RPBE run on WRu3 [P63/mmc], (0001) surface, slab: large finished: ΔE_CO* (RPBE) = -1.71 eV
r²SCAN+rVV10 run on (001)-oriented niobium trisulphide surface [#11] finished: vacuum work function = 4.62 eV
r²SCAN+rVV10 run on Zr2O3Te [#54] finished: total magnetic moment per atom = 0.00 Bohr magnetons per atom
r²SCAN+rVV10 run on arsenic mononitride [#186] finished: total magnetic moment per atom = 0.00 Bohr magnetons per atom
r²SCAN run on (0001)-oriented Y7ScO12 surface [#148] finished: ionization potential (IP) = 4.93 eV
r²SCAN run on Ba3(PO4)2 [R-3m] finished: STH binding energy = 0.87 eV, self-trapped hole level depth = 2.22 eV, STH level depth on oxygen = 2.22 eV
r²SCAN run on CuZrNS [#166] finished: heat of formation = -1.28 eV/atom
r²SCAN run on Sr2Ga(PO4)(OH)4 [#82] finished: total magnetic moment per atom = 0.00 Bohr magnetons per atom
HSE run on TlZnO(AsO4) [#58] finished: calculated VBM–CBM gap = 2.17 eV
r²SCAN run on Y2HfTa2Ge4 [P41] finished: bulk modulus = 134 GPa
r²SCAN run on LaHf2N3 [#186] finished: total magnetic moment per atom = 0.00 Bohr magnetons per atom
r²SCAN run on CeBiHf6Si8O32 [#82] (remark: the magnetic order is undecided) finished: largest atomic magnetic moment = 0.16 μB, magnetization = 0.02 T, energy advantage of parallel spin alignment over the best alternative arrangement = 0.0 meV per magnetic atom
r²SCAN run on Rb4InHf2ZrSbO12 [#156] finished: total magnetic moment per atom = 0.00 Bohr magnetons per atom
r²SCAN run on (102)-oriented BaCaScGaSnO3 surface [#129] (remark: perhaps lowered by a distortion) finished: surface formation energy = 0.72 J/m²
r²SCAN run on LaNiSn2 [Cmcm], (111) surface, no spin finished: vacuum work function = 4.01 eV
HSE06+D3 run on NaCuMgSnS4 [#82] finished: calculated Eg^dir = 2.17 eV, calculated SOC-corrected band gap = 2.16 eV, theoretical density = 3.34 g/cm³, decomposition energy (negative if stable) = 93 meV/atom
r²SCAN run on GaNb3O6 [#193] finished: cell volume per atom = 11.3 Å³/atom
r²SCAN run on Ni2CuAl [#123] finished: G = 91 GPa, E-modulus = 235 GPa
GGA-PBEsol run on Y4GaZrS4 [#87] finished: calculated VBM–CBM gap = 0.00 eV
r²SCAN+rVV10 run on Cu3Se2S [#194] finished: cell volume per atom = 18.4 Å³/atom
r²SCAN run on Ti2Fe3Zn [#164] finished: theoretical density = 6.78 g/cm³, decomposition energy (negative if stable) = 138 meV/atom, cohesive energy (E_coh) = 4.24 eV/atom, D(EF) = 0.47 per eV per atom
HSE run on Be4TeS3 [#31] finished: calculated Eg^dir = 3.99 eV
r²SCAN run on Ni4O7 [#156] finished: largest atomic magnetic moment = 0.54 μB, magnetization = 0.00 T, energy advantage of parallel spin alignment over the best alternative arrangement = -300 meV per magnetic atom
r²SCAN run on Ni2CuZn [#51] finished: G = 69 GPa, E-modulus = 184 GPa
r²SCAN run on V2W8Mo2O35 [P-1] finished: electronic contribution to the dielectric constant from r2SCAN = 5.30
r²SCAN run on BaMgSn [#129] finished: cell volume per atom = 33.3 Å³/atom
r²SCAN run on Lu15TaW7TcO48 [P1] finished: bulk modulus = 178 GPa
r²SCAN run on CuInGaO4 [P2/m], (110) surface finished: surface formation energy = 0.94 J/m²
r²SCAN run on (321)-oriented Li4Ir7As6 surface [#229] finished: surface formation energy = 1.49 J/m²
r²SCAN, against HSE06's band edges run on Rb2CuNbOTe3 [#14], substitutional Sb impurity at the Te site finished: acceptor ionisation energy (EA − EV) = 1.31 eV, trap depth of the deepest defect level, relative to the nearest band edge = 0.81 eV
r²SCAN run on (311)-oriented Mg8Rh5 surface [#227] finished: surface formation energy = 1.31 J/m²
HSE run on Zr3Ru12AlC4 [#123] finished: heat of formation = -0.45 eV/atom